Simulation summary

crystal; space group; functional; result
AmCu3Ba2O6; #123; r2SCAN; Am spin moment magnitude (with SOC) 5.15 Bohr magnetons
Co3FeZr4; #139; r2SCAN; "unscreened Drude plasma frequency ħω_p 4.46 eV; energy of the lowest-lying plasmon 16.51 eV; solar absorptance at zero transmittance 47 %; VLT (10 nm film) 22 %; width of the photon-energy range with hyperbolic dispersion 0.00 eV; average interband ε₂ between 800 and 2500 nm 16"
C18H10F4N2O5Zn; #2; r²SCAN+rVV10; computed electronic band gap 3.05 eV
C12H20N2O2; #15; r²SCAN+rVV10; "band gap pressure coefficient -30.2 meV/GPa; computed change in band gap per unit volumetric strain 0.34 eV; computed slope of the minimum direct gap vs. ln(V/V_0) 0.02 eV; logarithmic derivative of the magnetic moment with respect to volume -0.01; incompressibility K 11.1 GPa"
AmKS2; #166; r²SCAN+rVV10; "on-site magnetic moment m_Am 5.88 Bohr magnetons; on-site magnetic moment m_S -0.12 Bohr magnetons"
AuAgBa4O; #63; r2SCAN; average interband ε₂ between 800 and 2500 nm 21
CsRbYb2Bi2; P4mm; r²SCAN+rVV10; ΔE_f -0.82 eV per atom
Li4ZnTeO6; C2; HSE06; computed electronic band gap 4.78 eV
InAuNiSc; #216; r2SCAN; "average Bader volume of Sc 10.6 Å^3; average Bader volume of Ni 16.8 Å^3; average Bader volume of Au 23.5 Å^3; average Bader volume of In 17.8 Å^3"
GaRh3Ni; #63; r2SCAN; incompressibility 229 GPa
C12H17NO4; #15; r²SCAN+rVV10; "average Bader volume of C 9.6 Å^3; average Bader volume of H 5.6 Å^3; average Bader volume of O 17.0 Å^3; average Bader volume of N 7.3 Å^3"
Co(IO3)2·4H2O; #14; HSE06; "computed minimum vertical gap between the valence and conduction bands 4.29 eV; computed fundamental gap including spin–orbit effects 4.19 eV"
VRb4S4; #137; r²SCAN+rVV10 shifted to the HSE06 gap; "static refractive index n(0) 1.90; electronic contribution to the dielectric constant 3.61; n(589 nm) 2.09; Δn (long-wavelength limit) 0.011; Δn at 589 nm 0.071; direct absorption edge (α = 1 μm⁻¹) 2.07 eV"
LaYIn6; P4/mmm; r2SCAN; density of states at the Fermi energy 0.51 per eV per atom
MgNi7B3; I41/amd; r2SCAN; "Ni-3d N(E_F) per eV per Ni atom 0.58; B-2p N(E_F) per eV per B atom 0.30"
Pt4PdBa2Sb3; #115; r2SCAN; "unscreened Drude plasma frequency ħω_p 3.86 eV; minimum principal-axis bare plasma energy ħω_p,min 2.91 eV; energy of the lowest-lying plasmon 12.16 eV; solar absorptance at zero transmittance 48 %; VLT (10 nm film) 30 %; width of the photon-energy range with hyperbolic dispersion 0.00 eV"
Ni8Ge2As; #71; r2SCAN; volume 11.6 A^3/atom
C2H10N2Nd2O16S4; #2; r²SCAN+rVV10; "closest N–H contact distance 1.03 Å; closest H–C contact distance 1.09 Å; closest S–O contact distance 1.45 Å; closest Nd–O contact distance 2.39 Å"
GaLa2Sb4; #115; r²SCAN+rVV10; "L* (CIELAB colour) 74; CIELAB a* -3; CIELAB yellow-blue coordinate b* -2; metric chroma C*_ab 3"
ZrWMo14; Cmmm; r2SCAN; "per-atom electron population of the occupied Zr(4d) states 3.1; centroid of the occupied Zr 4d PDOS (E_F = 0) -2.42 eV; per-atom electron population of the occupied W(5d) states 4.8; centroid of the occupied W 5d PDOS (E_F = 0) -2.78 eV; per-atom electron population of the occupied Mo(4d) states 5.2; centroid of the occupied Mo 4d PDOS (E_F = 0) -2.79 eV"
Cu2Lu; #74; r2SCAN; "L* (CIELAB colour) 86; CIELAB a* 1; CIELAB yellow-blue coordinate b* 19; metric chroma C*_ab 19"
UCd2PbO6; #148; r2SCAN; "electron DOS effective mass 47 m_0; effective density of states at the conduction band edge at 300 K 8e+21 cm^-3; energy separation to the next conduction band 0.45 eV; m_h 2.3 m_0; effective hole mass for density of states calculations 2.9 m_0; 300 K effective density of valence-band states N_V 1.2e+20 cm^-3"
EuPd2Sn2; P4/nmm; r2SCAN; volume 22.7 A^3/atom
PtSr6N; #12; r²SCAN+rVV10; "bare plasma frequency ω_pl 2.13 eV; RMS Fermi velocity 3.25 ×10⁵ m/s; ρ_0 × λ 37.8 ×10⁻¹⁶ Ω m²; minimum plasma frequency 1.69 eV; largest intraband plasma frequency 2.51 eV; ρ_0λ along the best axis 28.9 ×10⁻¹⁶ Ω m²"